Simulation summary

formula, space group, system, functional, remark, result
amorphous SiO2 slab with 2.1 –OSiMe3/nm² and 2.1 OH/nm² on its surface, -, "C atom (in C2HF3O2; bonded to 2 O and C, and to C of the surface) of reacted CF3COOH (turned into C3H4F3O2 (with CH3 from the slab, on Si)), surface coverage 0.69 nm⁻²", r2SCAN+rVV10, "one small patch, and a learned potential made the glass; the surface is metastable, as it has a lower form; other products may be lower", bond distance R(C–O) 1.40 angstrom; bonded C–C distance 1.54 angstrom; C–C bond length to the surface 1.52 angstrom; height relative to the topmost heavy atom of the surface before adsorption -0.2 angstrom
monoclinic (P21/c) Hf0.5Zr0.5O2 with Ca on 6.25% of the cation sites and compensating vacancies on 3.12% of the O sites, -, "clamped to the polar phase's (111) plane at +2% biaxial strain, in its own lowest orientation, one quasi-random Hf15Zr15Ca2O62 cell", DFT (PBEsol), not checked against measurements, energy relative to the polar orthorhombic Pca2_1 film -10.0 meV per formula unit
"palladium (111) surface, bare before adsorption, with 22.9 × 10¹⁴ F atoms/cm² adsorbed", -, 0.79 nm² slab cell, r2SCAN+rVV10, "a rebuilt layer, which a real surface needn't reach; r2SCAN+rVV10's magnetism here may be an artefact", "N_broken (back bonds, per cell) 41"
oxygen vacancy in amorphous In–Ga–Zn–O (In:Ga:Zn = 2:1:1), -, -, HSE06 (relaxed in HSE06) + transition-state theory with r2SCAN prefactors, a learned potential made the glass; not checked against measurements, "sample-to-sample spread (σ) of the diffusion activation energy E_a, q = +2, over 100–400 °C 0.17 eV"
amorphous Ga-Zn oxide (Ga:Zn = 1:2), -, "Zn atom (bonded to 4 O; 3.55 Å from the defect) at an O vacancy holding one H (charge +1; as H on metal; the missing O was bonded to 1 Ga and 2 Zn; nearest metals Ga at 1.7 Å, Zn at 2.0 Å, Zn at 2.1 Å, Ga at 3.0 Å and Zn at 3.4 Å)", DFT (r2SCAN), such values missed their lab check; a learned potential made the glass, QCC C_Q for Zn-67 19.2 MHz; η_Q 0.79
amorphous In2O3, -, metal atom (of those within 4 Å) whose 1s level changes most at an O vacancy (charge +2), r2SCAN ΔSCF, not checked against measurements; a learned potential made the glass; some sites aren't minima in HSE06; some sites include a lasting rearrangement of the glass, "intersite spread in the chemical shift of the In 3d photoelectron binding energy (1σ, restricted to the 29 sites where that atom is In) 0.23 eV"
SiC, F-43m, "Nb_Si at the C-core Lomer edge dislocation, Burgers vector 1/2⟨110⟩, line along ⟨110⟩, glide plane (001), core structure: 5/7 ring, one defect per 12.3 Å of line", HSE06 on r2SCAN geometries, the same calculation in r2SCAN missed its lab check in Si; the crystal between the cell's cores is strongly sheared, "defect–dislocation binding energy for q = +1, positive for attraction 1.33 eV"
BN, F-43m, "Fe on B's site, net spin 4 μB at charge +1 and 5 μB at charge 0, in a metastable form at charge +1", HSE06 + one-dimensional multiphonon theory, "a lower electronic state was found; from an extrapolated curve; such values missed their lab check badly, and real capture can be far faster", "σ_p (direct multiphonon, 300 K, q = 0) 1.4e-14 cm²; σ_p (direct multiphonon, 150 K, q = 0) 1.9e-14 cm²; σ_p (direct multiphonon, 450 K, q = 0) 1.1e-14 cm²; nonradiative hole capture coefficient at 300 K, direct multiphonon emission, for a centre initially in charge state 0 1.6e-07 cm³/s; thermal activation energy of σ_p near 300 K, hole capture by the defect in charge state 0 -0.01 eV"
near-interface Si dangling bond with two O and one Si back-bonds at SiO2 on Si(001) (model 2), -, "0.9 Å into the amorphous SiO2 from interface 1, total charge 0, reaction: Si-H + H2S → Si-SH + H2", HISS, one path at one site in one model; not checked against measurements, E_rel of the initial state (ref. charge-neutral passivated site alone and free H2S) 0.16 eV; energy of the transition state with respect to a lone neutral passivated site and a free H2S molecule 2.13 eV; energy of the final configuration relative to an isolated uncharged passivated centre and one H2S molecule in vacuum 0.59 eV
the reaction Ir(hfac)(CO)2(g) + 1/2 BH3(g) → Ir(s) + 1/2 BH2OC(CF3)(CHC(CF3)(O))(g) + 1/2 Hhfac(g) + 2 CO(g), -, "Hhfac: hexafluoroacetylacetone (enol), hfac: hexafluoroacetylacetonate", ωB97M-V with measured sublimation enthalpies, this method missed its lab check, ΔH_rxn(298 K) -0.31 eV
monoclinic Ga2O3, -, "nearest-neighbor In_Ga–Sn_Ga pair, charge +1, on the Ga site with 6 O at 1.94 to 2.07 Å, atom: In with 6 O at 2.06 to 2.23 Å, part of the defect", DFT (r2SCAN), -, ground-state Bader charge of In 1.97 e
bare ZnO(10-10) in the wurtzite structure, -, "ordered monolayer of the thiol C11H24OS (R-SH → RS* + H*, R = 11-hydroxyundecyl, H* on a surface anion), 4.47 molecules/nm², 3 per cell", r2SCAN+rVV10 on rev-vdW-DF2 geometries, this kind of calculation missed its lab check; such changes were mostly too negative, "work function shift relative to the uncoated surface, from the vacuum potential step in the absence of band bending -0.86 eV"
diffusion of the interstitial C along the coincidence interface of Al-terminated θ-CuAl2(001) with two sheets of graphene, -, graphene strained by 3.5% and -0.4% to fit a 3:20 surface-cell match at 15° rotation, r2SCAN+rVV10, the same calculation in r2SCAN missed its lab check; an idealized interface, "E_m along [010] 1.20 eV; E_m along [-100] 1.20 eV; migration barrier along the easiest direction, referenced to bulk 0.37 eV; migration barrier in the easiest direction minus the bulk's, plus the segregation energy 0.44 eV"
zincblende GaAs, -, "nearest-neighbor As_Ga–H_i pair, charge +1, C3v symmetry, local vibrational mode: the 2nd highest of 2, a bend or wag of H across its bond to As, 2-fold degenerate", DFT (r2SCAN), -, "harmonic wavenumber ν̃ 731 cm⁻¹; harmonic mode frequency ω (64-site supercell, Brillouin zone sampled at one point) 732 cm⁻¹; harmonic frequency with the defect's H replaced by D 519 cm⁻¹"
wurtzite AlN, P6_3mc, "point defect Pt_i, neutral defect, directionally averaged", r2SCAN + T-matrix and Boltzmann transport, this method missed its lab check, defect density threshold for 10% suppression of κ_ph at T = 300 K 9.6e+17 per cm³; defect density threshold for 50% suppression of κ_ph at T = 300 K 1.9e+19 per cm³
gaseous CuCp2, -, name: bis(cyclopentadienyl)copper, binary-encounter-Bethe (BEB) theory on G0W0 levels//ωB97X-D3(BJ), not checked against measurements, maximum of the total ionization cross section σ_ion(E) for electron collisions 27.8 Å²; E(σ_max) for electron-impact ionization 77 eV